Calculated properties

Task: estimate the SCAN+rVV10 result for Cd substituting for Au in Pd2AuIn (P4/mmm) (1 in 8) (remark: doubtful: it includes the strain energy of another functional's geometry).
Answer: substitution energy 0.00 eV

Task: estimate the PBEsol result for dimagnesium silicate(0 0 1) surface (Fddd, no. 70) (8.1 Å film).
Answer: electron affinity 3.52 eV

Task: estimate the r2SCAN+D3(BJ) result for BiAs5Sb2Se4Te8 (Pm) (remark: doubtful: the gap is so narrow that the bands may be inverted).
Answer: electron effective mass 0.16 m_e

Task: estimate the r2SCAN result for Fe4Pt3CuNi (Cm, no. 8).
Answer: magnetic moment 1.54 μB/atom

Task: estimate the LDA result for Sb substituting for Te in Mg2CdHgTe4 (I-4) (1 in 16) (remark: doubtful: it includes the strain energy of another functional's geometry).
Answer: substitution energy 1.72 eV

Q: What does WC give for V8Ru(1 0 1) surface (I4/mmm, no. 139) (8.4 Å film) (remark: doubtful: it includes the strain energy of another functional's geometry)?
A: The surface energy is 3.03 J/m2.

Q: What does r2SCAN give for AgIn4 (I4/mmm)?
A: The volume is 23.9 Å³/atom.

Task: estimate the PBEsol result for a neutral Ge vacancy (site 4 of 4) in Rh3IrGe4 (Pm) (32-atom cell, from the pure elements).
Answer: formation energy 3.43 eV

Q: What does HSE06 give for sodium tetrathioarsenate (Pmn21, no. 31)?
A: The calculated band gap is 3.49 eV.

Task: estimate the SevenNet-0 (machine-learned potential) result for Ag4CuIn3 (P3m1).
Answer: formation energy 0.07 eV/atom

Task: estimate the r2SCAN result for ordered CdS0.8Se0.2(1 0 0) surface (I-4, no. 82) (4.6 Å film).
Answer: surface energy 0.66 J/m2

Q: What does HSE06 give for aluminum-site magnesium in nickel aluminum oxide (Fd-3m, no. 227) (1 in 8)?
A: The net spin moment of the cell is 9 μB and the largest spin moment on one atom is 1.864 μB.

Q: What does r2SCAN+rVV10 give for NiCuZnAl(1 1 0) surface (P4mm, no. 99) (6.1 Å film) (remark: doubtful)?
A: The density of states within about 0.2 eV of the Fermi level is 0.355 states/eV per atom.

Task: estimate the vdW-DF-C09 result for nickel-site platinum (site 3 of 3) in PdNi5 (P-3m1, no. 164) (5% Pt).
Answer: density of states within about 0.4 eV of the Fermi level 1.509 states/eV per atom, spin polarisation near the Fermi level -62.57 %, net spin moment of the cell 13.94 μB and largest spin moment on one atom 0.721 μB

Q: What does HSE06 give for Pu4AsP3 (Pm-3m) (remark: doubtful: it includes the strain energy of another functional's geometry)?
A: The energy of mixing from PuAs and PuP in the Fm-3m structure is -161.7 meV/atom.

Q: What does r2SCAN give for NaSrVF6 (P312, no. 149)?
A: The lattice constant a is 5.514 Å and the lattice constant c is 5.074 Å.